We ran PET-OMat-S (machine-learned potential) on Ni2AgGa2 (space group P-3m1, trigonal) and found that its elastic stiffness constant C44 is 21.22 GPa, its VRH Poisson's ratio is 0.381, its longitudinal acoustic velocity (polycrystalline average) is 4.413 km s⁻¹, its polycrystalline shear wave velocity is 1.932 km s⁻¹ and its ΘD (elastic) is 263.4 K.
We ran PET-MAD-S 1.6 (machine-learned potential) on ordered CdSn0.5Si0.5As2 (space group I-42m, tetragonal) and found that its elastic stiffness constant C44 is 39.02 GPa, its VRH Poisson's ratio is 0.291, its longitudinal acoustic velocity (polycrystalline average) is 4.222 km s⁻¹, its polycrystalline shear wave velocity is 2.293 km s⁻¹ and its ΘD (elastic) is 256.6 K.
We ran PET-OMat-S (machine-learned potential) on CuIn4AlTe8 (space group P-42m, tetragonal) and found that its elastic stiffness constant C44 is 19.23 GPa, its VRH Poisson's ratio is 0.256, its longitudinal acoustic velocity (polycrystalline average) is 2.780 km s⁻¹, its polycrystalline shear wave velocity is 1.591 km s⁻¹ and its ΘD (elastic) is 160.4 K.
When Re3SnGe2 (space group P6/mmm, hexagonal) is calculated with DFT (PBEsol), the elastic stiffness constant C44 is 60.96 GPa, the VRH Poisson's ratio is 0.348, the longitudinal acoustic velocity (polycrystalline average) is 4.754 km s⁻¹, the polycrystalline shear wave velocity is 2.295 km s⁻¹ and the ΘD (elastic) is 293.5 K.
We ran SevenNet-0 (machine-learned potential) on ScZrO (space group P4/nmm, tetragonal) and found that its elastic stiffness constant C44 is 48.11 GPa, its VRH Poisson's ratio is 0.387, its longitudinal acoustic velocity (polycrystalline average) is 5.581 km s⁻¹, its polycrystalline shear wave velocity is 2.401 km s⁻¹ and its ΘD (elastic) is 324.1 K.
When NiCu2Zn (space group P4/mmm, tetragonal) is calculated with PET-OMAD-S (machine-learned potential), the elastic stiffness constant C44 is 92.44 GPa, the VRH Poisson's ratio is 0.319, the longitudinal acoustic velocity (polycrystalline average) is 5.178 km s⁻¹, the polycrystalline shear wave velocity is 2.668 km s⁻¹ and the ΘD (elastic) is 395.2 K.
We ran rev-vdW-DF2 on AgHg2InSe4 (space group I-42m) and found that its elastic stiffness constant C44 is 16.75 GPa, its VRH Poisson's ratio is 0.387, its longitudinal acoustic velocity (polycrystalline average) is 3.051 km s⁻¹, its polycrystalline shear wave velocity is 1.311 km s⁻¹ and its ΘD (elastic) is 142.4 K.
When Rb2CaCdAs2 (space group P-4m2, tetragonal) is calculated with PET-MAD-S 1.6 (machine-learned potential), the elastic stiffness constant C44 is 11.53 GPa, the VRH Poisson's ratio is 0.246, the longitudinal acoustic velocity (polycrystalline average) is 3.349 km s⁻¹, the polycrystalline shear wave velocity is 1.944 km s⁻¹ and the ΘD (elastic) is 203.0 K.
We ran MACE-MPA-0+D3(BJ) (machine-learned potential) on HfZr2O6 (space group P-31m, trigonal) and found that its elastic stiffness constant C44 is 128.1 GPa, its VRH Poisson's ratio is 0.294, its longitudinal acoustic velocity (polycrystalline average) is 7.016 km s⁻¹, its polycrystalline shear wave velocity is 3.792 km s⁻¹ and its ΘD (elastic) is 541.1 K.
We ran PET-OMat-S (machine-learned potential) on Ti2V3Fe (space group R-3m, rhombohedral) and found that its elastic stiffness constant C44 is 71.71 GPa, its VRH Poisson's ratio is 0.338, its longitudinal acoustic velocity (polycrystalline average) is 6.422 km s⁻¹, its polycrystalline shear wave velocity is 3.175 km s⁻¹ and its ΘD (elastic) is 437.7 K.
When SrMn2Bi2 (space group P-3m1) is calculated with HISS (remark: not the ground state), the elastic stiffness constant C44 is 23.89 GPa, the maximum site-projected spin moment is 4.790 μB, the VRH Poisson's ratio is 0.247, the longitudinal acoustic velocity (polycrystalline average) is 3.327 km s⁻¹, the polycrystalline shear wave velocity is 1.929 km s⁻¹ and the ΘD (elastic) is 201.8 K.
We ran PET-OMAD-S+D3(BJ) (machine-learned potential) on LaH2I (space group R-3m, rhombohedral) and found that its elastic stiffness constant C44 is 14.79 GPa and its VRH Poisson's ratio is 0.281.